First-principles data

[PBEsol] Na2TaO3 [C2/m], Ca substituting for Na (site 2 of 3), 1 in 12: substitutional energy = -0.40 eV
[PW91] Na3SbSeS3 [R3m], substitutional Ti on the Sb site, 1 in 4 (remark: doubtful: it includes the strain energy of another functional's geometry): substitutional energy = -2.79 eV
[MACE-MPA-0 (machine-learned potential)] Si3As4 [P-43m], substitutional Sn on the As site, 1 in 16: substitutional energy = 0.54 eV
[r2SCAN] HfSnO4 [P-42_1m], substitutional Ge on the Hf site, 1 in 4: substitutional energy = 6.21 eV
[MACE-MPA-0 (machine-learned potential)] Ba2ScTaO6 [P4/mmm], substitutional N on the O site (next to 1 Ta), 1 in 24: substitutional energy = 4.42 eV
[LDA] NbMoSe3Te [P3m1], substitutional Fe on the Nb site, 1 in 4 (remark: doubtful: it includes the strain energy of another functional's geometry): substitutional energy = 0.85 eV
[r2SCAN] Mg2ZnO3 [P-3m1], substitutional Cd on the Zn site, 1 in 6: substitutional energy = 1.12 eV
[PBE] N-phase NaNbO3, substitutional Cd on the Na site, 1 in 8 (remark: doubtful: it includes the strain energy of another functional's geometry): substitutional energy = 2.82 eV
[PBE] Al2AsSb [P3m1], Ge substituting for Sb, 1 in 9: substitutional energy = 0.56 eV
[r2SCAN+rVV10] Bi4Sb2Te9 [P-1], Sn substituting for Sb, 1 in 4: substitutional energy = -0.11 eV
[r2SCAN] ordered HgS0.5Te0.5 [R3m], substitutional Bi on the Te site, 1 in 7: substitutional energy = 1.25 eV
[MACE-MPA-0 (machine-learned potential)] AlGaP2 [P-4m2], Se substituting for P, 1 in 16: substitutional energy = -0.02 eV
[PBEsol] Sr2Pd2In [P-1], substitutional Ag on the In site, 1 in 6: substitutional energy = 0.87 eV
[PBEsol] TiHfCN [R3m], substitutional S on the C site, 1 in 7: substitutional energy = 0.06 eV
[PBE] CdZnSn2O6 [R3], In substituting for Zn, 1 in 4: substitutional energy = -0.10 eV
[r2SCAN+rVV10] Sb4Se3Te3 [P-1], P substituting for Se (6-fold site), 1 in 9 (remark: doubtful: it includes the strain energy of another functional's geometry): substitutional energy = 1.20 eV